## Sr2PtRuO6 (space group No. 12), 600 K
DFT-r2SCAN results
cubic anharmonic force as a percentage of the harmonic force at classical thermal displacements: 24
percentage contribution of four-phonon processes to the scattering of heat-carrying phonons: 15
percentage contribution of tunneling to thermal conductivity: 13

## HgCdSeS (space group No. 160), mobile electrons
r2SCAN+SOC results
remark: The undoped crystal's own electrons and holes change the coefficient by 10 μV/K or more up to 10¹⁸ per cm³ at 600 K and up to 10¹⁹ at 900 K, and the second set's often at heavier doping and lower temperature too. Those values hang on the gap, and on giving electrons and holes the same relaxation time. r2SCAN usually makes a gap too narrow. HSE06 gives these bands a gap of 0.58 eV
thermopower at 900 K for a doping level of 1e+18 cm⁻³: -104 μV/K
thermopower at 900 K for a doping level of 1e+19 cm⁻³: -113 μV/K

## RuO2 (space group P42/mnm), at 300 K
DFT-r2SCAN results
lattice heat conductivity: 56 W/(m K)
isotopically pure lattice thermal conductivity: 59 W/(m K)
κph with boundary scattering for 100 nm grains: 26 W/(m K)
lattice contribution to the thermal diffusivity: 19 mm²/s
CV: 2.86 MJ/(m³ K)
heat-capacity-weighted phonon–phonon linewidth in per cent of frequency: 0.52

## YAlC (space group No. 63)
DFT-r2SCAN results
plasma energy ħω_p: 2.8 eV
⟨v_F²⟩^(1/2): 0.63 ×10⁶ m/s
total DOS at the Fermi level (both spins): 0.12 per eV per atom
EPC constant λ: 0.18
electron-phonon coupling parameter for transport: 0.18
λtr-weighted median phonon energy: 33 meV

## Pt2GeO6 (space group No. 12), 300 K
r2SCAN+rVV10 results
phonon frequency at 50% of cumulative κ_lat (grain size 100 nm): 112 1/cm
phonon frequency at 90% of cumulative κ_lat (grain size 100 nm): 225 1/cm

## AgBiOSe (space group No. 129)
DFT-r2SCAN results
Ag-projected ⟨ωph⟩: 86 1/cm
Bi-projected ⟨ωph⟩: 83 1/cm
O-projected ⟨ωph⟩: 339 1/cm
Se-projected ⟨ωph⟩: 117 1/cm

## YCoC2 (space group Amm2)
DFT-r2SCAN results
C–C nearest-neighbor distance: 1.38 Å
minimum cobalt–carbon bond distance d_min: 1.92 Å
minimum yttrium–carbon bond distance d_min: 2.63 Å

## grossite (calcium dialuminate)
DFT-r2SCAN results
u_rms(Ca) along a at 298 K: 0.089 Å
r.m.s. amplitude of vibration of calcium parallel to the b axis at 298 K: 0.086 Å
root-mean-square displacement of calcium along the c axis at 298 K: 0.081 Å
u_rms(Al) along a at 298 K: 0.072 Å
r.m.s. amplitude of vibration of aluminum parallel to the b axis at 298 K: 0.069 Å
root-mean-square displacement of aluminum along the c axis at 298 K: 0.071 Å

## HgIn4P4S (space group No. 160), mobile electrons
HSE06+SOC results
thermopower at 600 K for a doping level of 1e+18 cm⁻³: -286 μV/K
thermopower at 600 K for a doping level of 1e+19 cm⁻³: -120 μV/K

## ordered ZrSb0.5P0.5 (space group No. 194)
HSE06+SOC results
intrinsic carrier concentration at 300 K: 6.4e+20 cm^-3
intrinsic carrier concentration at 600 K: 7.1e+20 cm^-3
intrinsic carrier concentration at 900 K: 8.2e+20 cm^-3

## Sc3AlO6 (space group No. 148)
DFT-r2SCAN results
one-dimensional rms displacement of Sc atoms at 298 K: 0.059 Å
one-dimensional rms displacement of Al atoms at 298 K: 0.059 Å
one-dimensional rms displacement of O atoms at 298 K: 0.068 Å

## ordered W0.5Mo0.5Se2 (space group No. 35)
r2SCAN and r2SCAN+rVV10 results
maximum Pockels coefficient r_max: 0.36 pm/V
maximum electro-optic figure of merit n³r: 17.3 pm/V
maximum electro-optic figure of merit n³r/ε (ε along the field): 1.16 pm/V